DD-RSH-CAM predicts that interstitial Co (Coᵢ) in 2H-moly disulfide in P6₃/mmc, #194 (remark: a lower state may be missing; less sure for a partly filled d or f shell; this method missed its lab check) has a (+2/+1) thermodynamic transition level below the conduction band edge of 0.73 eV.
r2SCAN predicts that a substitutional chlorine impurity (Cl_O) in an amorphous oxide of Ga and Zn in the atomic ratio 5:1 (O site originally coordinated by two Ga at 1.81 and 1.92 Å and one Zn at 2.02 Å) (remark: a learned potential made the glass; not checked against measurements; one site in one model; the ion has left its site, so it's more like an interstitial near a neutral vacancy; includes a lasting rearrangement of the glass) has a (+1/-1) thermodynamic transition level below the conduction band edge of -0.42 eV.
HISS predicts that Cl_O in a-InGaZnO₄ (oxygen site, original nearest neighbors: Zn 1.91 Å, In 2.16 Å, In 2.16 Å, In 2.29 Å) (remark: a learned potential made the glass; not checked against measurements; one site in one model; one of its charges may have a lower form) has a (+1/-1) thermodynamic transition level below the conduction band edge of -0.79 eV.
HISS gives interstitial O in amorphous In-Zn oxide (In:Zn = 5:1) (at a site where it rests at charge 0 as a peroxide ion, with O bonded to In at 2.26 Å, In at 2.33 Å, and O bonded to Zn at 2.06 Å, In at 2.29 Å, In at 2.36 Å) (remark: a learned potential made the glass; not checked against measurements, and a related check on crystals missed; one site in one model; includes a lasting rearrangement of the glass) a (0/-2) thermodynamic transition level below the conduction band edge of 0.96 eV.
DD-PBE0 gives substitutional F at the O site in a-InGaZnO with In:Ga:Zn = 3:1:2 (substituting an O whose pristine bonds were Zn 1.94 Å, Ga 1.95 Å, Zn 2.06 Å, In 2.24 Å) (remark: a learned potential made the glass; not checked against measurements; one site in one model; one of its charges may have a lower form; may include the glass's own relaxation; includes a lasting rearrangement of the glass) a (+1/-1) thermodynamic transition level below the conduction band edge of -1.52 eV.
HSE06 predicts that interstitial Ti (Tiᵢ) in alpha-quartz germanium(IV) oxide in P3₁21, #152 (remark: a lower state may be missing; less sure for a partly filled d or f shell; the host's gap may be too narrow; this method missed its lab check) has a (+1/0) thermodynamic transition level below the conduction band edge of 1.08 eV.
HISS gives hydrogen interstitial (H_i) in amorphous Sn-Zn oxide with Sn:Zn = 1:1 (155-atom supercell, sample 3) (remark: a learned potential made the glass; not checked against measurements) a conduction band minimum minus the (+1/-1) transition level from the lowest formation energy over sites in each charge state (only the hydride included for -1) of -0.79 eV and an EC − ε(+1/-1) with each charge state at its lowest-energy site of 0.07 eV.
HSE06 gives interstitial H in non-crystalline SnO₂ (156-atom supercell, sample 4) (remark: a learned potential made the glass; not checked against measurements; the RPA puts such levels lower in energy) a conduction band minimum minus the (+1/-1) transition level from the lowest formation energy over sites in each charge state (only the hydride included for -1) of -1.20 eV and an EC − ε(+1/-1) with each charge state at its lowest-energy site of -0.57 eV.
DD-PBE0 predicts that oxygen interstitial (O_i) in amorphous In-Ga oxide with In:Ga = 1:1 (at a site where it rests at charge 0 as a peroxide ion, with O bonded to Ga at 1.89 Å, In at 2.21 Å, and O bonded to In at 2.15 Å, Ga at 2.27 Å, In at 2.37 Å) (remark: a learned potential made the glass; not checked against measurements, and a related check on crystals missed; one site in one model) has a (0/-2) thermodynamic transition level below the conduction band edge of 1.60 eV and a (0/-2) thermodynamic transition level above the valence band edge of 1.91 eV.
DD-PBE0 gives a substitutional nitrogen impurity (N_O) in an amorphous oxide of In and Ga in the atomic ratio 1:5 (O site, d(Ga–O) = 1.84, 1.91, 1.95 Å in the defect-free cell) (remark: a learned potential made the glass; not checked against measurements, and a related check on crystals missed; a single hole may be bound too weakly; one site in one model) a (+1/0) thermodynamic transition level below the conduction band edge of 1.82 eV, a (0/-1) thermodynamic transition level below the conduction band edge of 1.76 eV, a (+1/0) thermodynamic transition level above the valence band edge of 2.45 eV and a (0/-1) thermodynamic transition level above the valence band edge of 2.51 eV.
HSE06 (relaxed in HSE06) predicts that hydrogen interstitial (H_i) in amorphous In-Si oxide with In:Si = 5:1 (155-atom supercell, sample 1) (remark: a learned potential made the glass; not checked against measurements; the RPA puts such levels lower in energy) has a conduction band minimum minus the (+1/-1) transition level from the lowest formation energy over sites in each charge state (only the hydride included for -1) of -0.88 eV and an EC − ε(+1/-1) with each charge state at its lowest-energy site of -0.63 eV.
DD-PBE0 predicts that O interstitial in amorphous In-Ga-Zn-O (In:Ga:Zn = 1:3:2) (at a site where it rests at charge 0 as a peroxide ion, with O bonded to Ga at 1.94 Å, Ga at 2.12 Å, and O bonded to Zn at 2.02 Å, Ga at 2.16 Å, Zn at 2.19 Å) (remark: a learned potential made the glass; not checked against measurements, and a related check on crystals missed; one site in one model) has a (0/-2) thermodynamic transition level below the conduction band edge of 2.20 eV and a (0/-2) thermodynamic transition level above the valence band edge of 1.72 eV.
HSE06 gives O vacancy in amorphous In–Zn–O with a cation ratio In:Zn of 2:1 (average of 6 O sites with 3 nearest-neighbor In) (remark: a learned potential made the glass; not checked against measurements; the RPA puts such levels lower in energy; some of its traps are shallow in r2SCAN, and may ionise in a larger cell; leaves out sites that trap nothing; at some sites another trap is over 1 eV lower) an E_CBM − ε(+2/0), with any energy-lowering hop made in each charge state of -0.56 eV.
r2SCAN predicts that H interstitial in amorphous In-Sn-Zn-O (In:Sn:Zn = 4:1:1) (150-atom supercell, sample 6) (remark: a learned potential made the glass; not checked against measurements; the RPA puts such levels lower in energy) has a conduction band minimum minus the (+1/-1) transition level from the lowest formation energy over sites in each charge state (only the hydride included for -1) of -1.61 eV.
HSE06 (relaxed in HSE06) gives H interstitial in amorphous In-Ga-Sn-O (In:Ga:Sn = 1:1:1) (per-site values, averaged) (remark: a learned potential made the glass; not checked against measurements; the RPA puts such levels lower in energy) a position of the (+1/-1) defect level below the bottom of the conduction band (hydride centres only in the -1 state) of -1.17 eV.
HSE06 gives H interstitial in amorphous In-W-Zn-O (In:W:Zn = 3:1:2) (155-atom supercell, sample 3) (remark: a learned potential made the glass; not checked against measurements; the RPA puts such levels lower in energy) a conduction band minimum minus the (+1/-1) transition level from the lowest formation energy over sites in each charge state (only the hydride included for -1) of -0.51 eV and an EC − ε(+1/-1) with each charge state at its lowest-energy site of -0.13 eV.
HISS predicts that O interstitial in amorphous In-Ga-Zn-O (In:Ga:Zn = 2:3:1) (site where the 0 charge state forms a peroxide anion, each O coordinated to two In, at 2.11 and 2.17 Å for one O and 2.12 and 2.12 Å for the other) (remark: a learned potential made the glass; not checked against measurements, and a related check on crystals missed; a single hole may be bound too weakly; one site in one model; includes a lasting rearrangement of the glass; a lower form of another sort isn't counted) has a (-1/-2) thermodynamic transition level below the conduction band edge of 1.98 eV and a (-1/-2) thermodynamic transition level above the valence band edge of 1.49 eV.
r²SCAN+rVV10 with spin–orbit coupling predicts that a freestanding hexagonal BN monolayer with one B atom replaced by Zn and one H atom adsorbed next to it (remark: the conduction band edge is a weakly bound state; such values missed their lab check) has a (+1/0) thermodynamic transition level below the conduction band edge of 5.71 eV, a (0/-1) thermodynamic transition level below the conduction band edge of 1.60 eV and a (-1/-2) thermodynamic transition level below the conduction band edge of -0.28 eV.
r2SCAN gives F on O's site in amorphous In-Ga-Zn oxide (In:Ga:Zn = 3:1:1) (at an O site originally bonded to In at 2.10 Å, In at 2.18 Å, In at 2.23 Å, In at 2.40 Å) (remark: a learned potential made the glass; not checked against measurements; one site in one model; one of its charges may have a lower form; in a larger cell the conduction band may take its electrons; includes a lasting rearrangement of the glass) a (+1/-1) thermodynamic transition level below the conduction band edge of -1.55 eV.
r2SCAN predicts that interstitial O in amorphous In-Ga-Zn oxide (In:Ga:Zn = 1:2:1) (at a site where it rests at charge 0 as a peroxide ion, with O bonded to In at 2.11 Å, In at 2.21 Å, and O bonded to Zn at 2.03 Å, Zn at 2.21 Å, In at 2.25 Å) (remark: a learned potential made the glass; not checked against measurements, and a related check on crystals missed; the RPA puts such levels lower in energy; one site in one model) has a (0/-2) thermodynamic transition level below the conduction band edge of 0.67 eV.
r2SCAN predicts that oxygen interstitial (O_i) in amorphous In-Ga oxide with In:Ga = 2:1 (site whose relaxed q = 0 state is a peroxy group, bonds in Å: first O to Ga 1.92 and In 2.18, second O to In 2.15 and 2.26) (remark: a learned potential made the glass; not checked against measurements, and a related check on crystals missed; a single hole may be bound too weakly; one site in one model) has a (0/-1) thermodynamic transition level below the conduction band edge of 0.38 eV, a (-1/-2) thermodynamic transition level below the conduction band edge of 0.95 eV, a (0/-1) thermodynamic transition level above the valence band edge of 1.07 eV and a (-1/-2) thermodynamic transition level above the valence band edge of 0.50 eV.
HISS predicts that hydrogen interstitial (H_i) in amorphous In-W oxide with In:W = 14:1 (per-site values, averaged) (remark: a learned potential made the glass; not checked against measurements; single trapped electrons weren't searched, and may be lower in hybrids; some of its traps are shallow in r2SCAN, and may ionise in a larger cell) has a (+1/-1) thermodynamic transition level below the conduction band edge of -0.55 eV and an E_CBM − ε(+1/-1), with any energy-lowering hop made in each charge state of -0.55 eV.
DD-PBE0 gives an O vacancy in amorphous In-Ga-Sn oxide (In:Ga:Sn = 4:1:1) (mean over sites) (remark: a learned potential made the glass; not checked against measurements; leaves out sites that trap nothing, so probably too deep for the whole film; some of its traps are shallow in r2SCAN, and may ionise in a larger cell) a (+2/0) thermodynamic transition level below the conduction band edge of -0.23 eV, an E_CBM − ε(+2/0), with any energy-lowering hop made in each charge state of -0.48 eV and a +2/0 thermodynamic charge-state transition level below the conduction band minimum, one site for both charges of 0.03 eV.
HSE06 predicts that interstitial H in amorphous In2O3 (in cells of 150 atoms) (150-atom sample no. 3) (remark: a learned potential made the glass; not checked against measurements; the RPA puts such levels lower in energy; the trap may ionise in a larger cell) has an EC − ε(+1/-1) with each charge state at its lowest-energy site of -1.52 eV.
HSE06 predicts that F on O's site in amorphous In-Ga-Zn oxide (In:Ga:Zn = 3:2:1) (mean over 3 sites with 2 In + 1 Ga + 1 Zn around the replaced O) (remark: a learned potential made the glass; not checked against measurements; some of its traps are shallow in r2SCAN, and may ionise in a larger cell) has a (+1/-1) thermodynamic transition level below the conduction band edge of -0.99 eV.
HSE06 predicts that a substitutional chlorine impurity (Cl_O) in an amorphous oxide of Ga and Zn in the atomic ratio 1:5 (per-site values, averaged) (remark: a learned potential made the glass; not checked against measurements; some of its traps are shallow in r2SCAN, and may ionise in a larger cell) has a (+1/-1) thermodynamic transition level below the conduction band edge of -0.34 eV.
HSE06 gives substitutional Cl at the O site in a-InGaZnO with In:Ga:Zn = 1:1:4 (O site originally coordinated by two Zn at 1.91 and 1.92 Å and one In at 2.08 Å) (remark: a learned potential made the glass; not checked against measurements; one site in one model; one of its charges may have a lower form; includes a lasting rearrangement of the glass) a (+1/-1) thermodynamic transition level below the conduction band edge of -0.80 eV.
HISS gives H_int in a-InGaSnZnO, In:Ga:Sn:Zn = 2:1:1:2 (145-atom supercell, sample 5) (remark: a learned potential made the glass; not checked against measurements) a conduction band minimum minus the (+1/-1) transition level from the lowest formation energy over sites in each charge state (only the hydride included for -1) of -0.84 eV and an EC − ε(+1/-1) with each charge state at its lowest-energy site of -0.30 eV.
DD-PBE0 predicts that substitutional F at the O site in a-InGaZnO with In:Ga:Zn = 1:1:2 (threefold O site in the pristine host, with Ga at 1.82 Å and Zn at 1.96 and 1.97 Å) (remark: a learned potential made the glass; not checked against measurements; one site in one model; includes a lasting rearrangement of the glass) has a (+1/-1) thermodynamic transition level below the conduction band edge of -0.52 eV.
r2SCAN predicts that hydrogen interstitial (H_i) in amorphous In-Hf oxide with In:Hf = 5:1 (155-atom supercell, sample 2) (remark: a learned potential made the glass; not checked against measurements; the RPA puts such levels lower in energy; the trap may ionise in a larger cell) has an EC − ε(+1/-1) with each charge state at its lowest-energy site of -0.90 eV.
HSE06 (relaxed in HSE06) gives a substitutional nitrogen impurity (N_O) in an amorphous oxide of Ga and Zn in the atomic ratio 2:1 (O site originally coordinated by two Ga at 1.82 and 1.95 Å and one Zn at 1.98 Å) (remark: a learned potential made the glass; not checked against measurements, and a related check on crystals missed; one site in one model) a (+1/0) thermodynamic transition level below the conduction band edge of 1.01 eV, a (0/-1) thermodynamic transition level below the conduction band edge of 0.79 eV, a (+1/-1) thermodynamic transition level above the valence band edge of 2.33 eV, a (+1/0) thermodynamic transition level above the valence band edge of 2.22 eV and a (0/-1) thermodynamic transition level above the valence band edge of 2.44 eV.
DD-PBE0 gives O interstitial in amorphous In-Ga-Zn-O (In:Ga:Zn = 2:1:1) (site whose q = 0 relaxed structure is a peroxide, cation distances 2.01 Å (Ga) and 2.18 Å (In) for one O, 2.20, 2.21 and 2.60 Å (all In) for the other) (remark: a learned potential made the glass; not checked against measurements, and a related check on crystals missed; a single hole may be bound too weakly; one site in one model; includes a lasting rearrangement of the glass) a (-1/-2) thermodynamic transition level below the conduction band edge of 1.66 eV and a (-1/-2) thermodynamic transition level above the valence band edge of 1.65 eV.